Computed values

Formula, Space group, Case, Functional, Remark, Result
zinc-blende cadmium(II) sulfide, -, beryllium substituting for cadmium (BeCd), DD-RSH-CAM, -, trap level Et − Ev (2+/0) 0.38 eV; trap depth Ec − Et (2+/0) 2.30 eV
ZnO (P63mc) with V on 1.39% of the Zn sites (5.9×10²⁰ cm⁻³), -, "periodic array of neutral dopants, at the undoped r2SCAN lattice, no spin-orbit coupling", TASK on r²SCAN geometries, not checked against measurements, impurity potential seen by electrons 0.54 eV from EC at a crystal momentum transfer of 0.40 Å⁻¹ (rms matrix element × V_cell) 17 eV Å³
alpha-quartz silicon dioxide, -, "sulfur substituting for oxygen neighboring a fluorine interstitial (S_O–F_i), charge 0, spin 1/2, about C1 symmetry, nucleus: S with 1 Si at 2.09 Å, part of the defect and with the most spin", hybrid DFT (HSE06), the isotropic part lacks core polarization, smallest-magnitude principal value of the ³³S hyperfine tensor -67.2 MHz; principal component of A(³³S) with the second-largest magnitude -68.0 MHz; ³³S principal hyperfine coupling constant of largest magnitude 182 MHz
GaEt3 adsorbed on bare GaAs(110), -, "non-dissociative adsorption, θ = 0.74 nm⁻²", rev-vdW-DF2//r²SCAN+rVV10, "the same calculation in r2SCAN+rVV10 missed its lab check; at best metastable, as a reacted form is lower in r2SCAN+rVV10", E_ads (negative for stable adsorption) -1.03 eV
abstraction reaction Al(C2H5)3 + H → Al(CH3CH)(C2H5)2 + H2 in the gas phase, -, -, r²SCAN-D4//ωB97X-D3(BJ), the same calculation in ωB97M-V missed its lab check on activation energies, enthalpy of the doublet transition state relative to the separated reactants at 298 K -13.3 kJ/mol
"rutile GeO2, clean (110) surface", -, "ordered monolayer of the carboxylic acid C5H10O2 (R-COOH → RCOO* + H*, R = butyl, H* on a surface anion)", rev-vdW-DF2, "not checked against measurements; sensitive to the slab's thickness; a small difference, which magnifies errors; at one density or more, protons moved, so the layer isn't quite the equation's product", reaction energy per additional molecule as coverage goes from 3.74 to 4.20 nm⁻² (negative if favourable) -0.7 eV
orthorhombic (Pca2_1) Hf0.5Zr0.5O2(001) ferroelectric capacitor with Ti-terminated TiN(111) electrodes at zero bias, -, "8 cation planes thick, ordered alloy, rock-salt TiN strained to fit the film, abrupt single-domain model, polarization counted from cubic fluorite, with Nb in place of all the outermost cations and 1/2 O added for each outermost cation at its top interface, polarized away from the top interface", r²SCAN+rVV10, not checked against measurements; the film became distorted at an interface, "normal component of the zero-field polarization for the geometry of the film's central layers, measured from centrosymmetric cubic fluorite 42.3 μC/cm²; electric flux density at the center of the film 39.0 μC/cm²; out-of-plane strain at the film center relative to bulk with the same in-plane lattice parameters 0.4 %; bulk-averaged out-of-plane polar cation–anion offset Δz_bulk 0.29 Å"
amorphous indium gallium zinc oxide with an atomic ratio of In:Ga:Zn = 2:1:3, -, "In atom (bonded to 5 O; to 6 O without the defect; 2.18 Å from the defect) at an O vacancy (charge 0; the missing O was bonded to 3 In and 1 Zn; nearest metals In at 2.2 Å, In at 2.3 Å, Zn at 2.4 Å, Zn at 3.2 Å and Zn at 3.2 Å)", DFT (r2SCAN), "such values missed their lab check, which had only other elements; a learned potential made the glass; it may ionize in a larger cell; includes a lasting rearrangement of the glass", ¹¹⁵In NMR quadrupolar coupling parameter C_Q 185 MHz; EFG tensor asymmetry 0.84
single Co adatom on monolayer h-BN under 1.5% of biaxial tension, -, -, transition-state theory on r²SCAN+rVV10, "this method missed its lab check on barriers; only a scale, as the barrier is under 3 kT", "surface-diffusion hop rate per path, lowest-barrier direction, 400 °C 2.9e+11 s⁻¹"
alpha-aluminium oxide, R-3c, "calcium substituting for aluminum neighboring a copper interstitial (Ca_Al–Cu_i), minimum-energy configuration at every charge state", hybrid DFT (HSE06), not checked against measurements, trap level Et − Ev (2+/+) 1.18 eV; linear pressure coefficient of ε(+2/+1) − E_VBM -10 meV/GPa; pressure derivative of the (+2/+1) level depth below the conduction-band minimum 61 meV/GPa
"bare Si(111), with adatoms and rest atoms (2×2)", -, "surface Si atom (bonded to 3 Si, and to F of the adsorbate; 0.3 Å above the adsorbate-free surface's top heavy atom) beside reacted HF (split into F (on Si) and H (on Si)), coverage 0.65 per nm²", HSE06 ΔSCF on r²SCAN+rVV10 geometries, the real surface's full reconstruction is left out; other products may be lower, BE(Si 2p3/2) relative to E_vac of the surface prior to adsorption (single-line experimental calibration) 105.64 eV; Si 2p3/2 binding energy shift relative to the substrate peak 1.54 eV
amorphous In-Zn oxide (In:Zn = 1:2), -, "Zn atom (bonded to 4 O; 2.69 Å from the defect) at interstitial H (charge +1; as a hydroxyl; nearest metals Zn at 2.3 Å, Zn at 2.4 Å, Zn at 2.5 Å, In at 2.6 Å and Zn at 2.7 Å)", HSE06 on r²SCAN geometries, such values missed their lab check; a learned potential made the glass; includes a lasting rearrangement of the glass, ⁶⁷Zn quadrupolar coupling constant C_Q 9.7 MHz
bare rutile TiO2(110), -, "ordered monolayer of the sulfonic acid C6H6O3S (R-SO3H → RSO3* + H*, R = phenyl, H* on a surface anion), 2.61 molecules per nm², 1 per cell", rev-vdW-DF2, this kind of calculation missed its lab check; sensitive to the slab's thickness; such changes were mostly too negative, "change in work function after coating, taken as the vacuum-level step with band bending neglected -1.19 eV"
"SiHCl3* on acac-precovered CoSi(100) (mixed Co–Si termination, 2.6 acac ligands/nm²)", -, "1.56 nm² cell, acac: acetylacetonate", r²SCAN+rVV10//rev-vdW-DF2, the same calculation in rev-vdW-DF2 missed its lab check on clean surfaces; the slab's lower magnetic state isn't used, adsorption energy (negative values indicate binding) -0.55 eV
SiO2 (amorphous) on MoS2 (monolayer), -, S atom (bonded to 3 Mo at 2.37 to 2.38 Å; 2.8 Å from the defect's centre; 1.5 Å into the monolayer MoS2 from the interface) at an S vacancy with added 2 F (charge -1; spin moment 1 μB; 0.7 Å into the monolayer MoS2 from the interface) in a stack, r²SCAN ΔSCF on HSE06+D3(BJ) geometries, atoms' shifts narrowly missed their lab check; one small model of the interface; the mean of any spin-split line; includes a wider rearrangement of the stack; atoms move off their sites, ΔEB(S 2p) relative to the same atom in the defect-free system -0.33 eV
amorphous Ga-Zn mixed oxide with a molar Ga-to-Zn ratio of 1:2, -, "O atom (bonded to 4 Zn; 3.64 Å from the defect) at interstitial H (charge -1; as a hydroxyl; nearest metals Zn at 2.4 Å, Zn at 2.6 Å, Zn at 2.6 Å, Zn at 2.6 Å and Zn at 2.7 Å)", HSE06 on r²SCAN geometries, "such values missed their lab check; a learned potential made the glass; metals trap two of the electrons, and in HSE06 such forms are almost never as stable as charge +1; includes a lasting rearrangement of the glass", nuclear quadrupole coupling constant C_Q of ¹⁷O 1.90 MHz
hafnium orthosilicate, I41/amd, "boron substituting for silicon (BSi), μ_tot(q = 0) = 1 μB, μ_tot(q = -1) = 0 μB", HISS, such values missed their lab check, emission FWHM at 0 K for electron capture in charge state 0 0.60 eV
wurtzite AlN, P63mc, "Ge on Al's site next to a vacancy of N, net spin 0 μB at charge 0 and 1 μB at charge -1, in a metastable form at charge 0", HSE06 + one-dimensional multiphonon theory, "one charge is never the lowest (negative U); from an extrapolated curve; other routes probably dominate; such values missed their lab check badly, and real capture can be far faster", "σn(T = 300 K) for direct multiphonon capture of an electron at a defect of charge 0 1.5e-17 cm²; σn(T = 150 K) for direct multiphonon capture of an electron at a defect of charge 0 2.2e-17 cm²; σn(T = 450 K) for direct multiphonon capture of an electron at a defect of charge 0 1.2e-17 cm²; direct multiphonon rate coefficient for electron capture at T = 300 K into the defect with initial charge q = 0 3.2e-10 cm³/s; activation energy of the electron capture cross-section near 300 K, charge state 0 -0.02 eV"
bare Cu2O (111) substrate, -, "N atom (bonded to 2 C and Hf, and to Cu of the surface; one of 2 alike) of intact adsorbed HfCp(NMe2)3, adsorbate coverage of 0.81 per nm²", r²SCAN ΔSCF on r²SCAN+rVV10 geometries, "its lab check passed, but had no case like this; another termination may be more stable; the surface is metastable, as it has a lower form; partly dissociated, with a bond stretched by over 18%", BE(N 1s) relative to E_vac of the surface prior to adsorption (single-line experimental calibration) 403.22 eV
"bare tetragonal W2N(001), of the β-Mo2N type", -, "ordered monolayer of the thiol C6H6S (R-SH → RS* + ½ H2, R = phenyl), 3.64 molecules per nm², 2 per cell", rev-vdW-DF2, "not checked against measurements; the uncoated surface has a lower, rebuilt form; a ring has leant over, and binds through its carbons", energy change per molecule on reaction of the gas with the uncoated surface (negative if energy is released) -2.72 eV; SAM formation energy per area vs the unfunctionalized surface and gas-phase precursor (favorable when negative) -9.9 eV/nm²
clean Si0.5Ge0.5(001) (2 × 1), -, "band of the Si-H stretch of SiH bonded to two Ge and Si (one mode per cell) at the reacting site after the step BH3(g) → BH2* + H* (at the two atoms of one dimer (bare Si and bare Si)), in-plane cell area of 2.5 nm²", r²SCAN+rVV10, the product may have lower forms, harmonic vibrational frequency 2124 cm⁻¹; Morse-estimated fundamental ν01 2043 cm⁻¹; ν̃_harm with H replaced by ²H 1527 cm⁻¹
SiO2 on Si0.5Ge0.5(001) strained to Si, -, "Si dangling bond (backed by two Si and one Ge, a centre of the Pb family) near the interface, 0.9 Å into the Si0.5Ge0.5 from interface 1, total charge 0, reaction: Si-H + HF → Si-F + H2", DFT (r2SCAN), one path at one site in one model; the products have a lower arrangement; not checked against measurements, relative energy of the final state (zero = neutral passivated site alone + HF gas) -0.81 eV
In-As cleavage by aqueous acetic acid in an In(OH)2(H2O)-AsH2 cluster representing InAs, -, "pathway with the entering group first bound to the metal, at 1 M etchant with 3 more explicit waters", PBE0-D3(BJ)/SMD//B3LYP-D4, this method missed its lab check; includes the metal's uptake of water; the metal may hold too few waters, ΔG‡ for In-As bond cleavage via TS3 measured from the separated reactants at 25 °C 28.2 kJ/mol
wurtzite GaN, P63mc, "As on N's site next to Li on Ga's site, charge -2", DFT (r2SCAN), -, average Bader charge of 3 N atoms 2.4 Å from the defect center -1.65 e; Bader effective charge of an individual Ga atom at a distance of 2.9 Å from the defect center 1.34 e; average Bader charge of 2 Ga atoms 3.0 Å from the defect center 1.34 e; average Bader charge of 4 Ga atoms 3.2 Å from the defect center 1.61 e; average Bader charge of 3 Ga atoms 3.6 Å from the defect center 1.60 e; Bader effective charge of an individual N atom at a distance of 3.7 Å from the defect center -1.63 e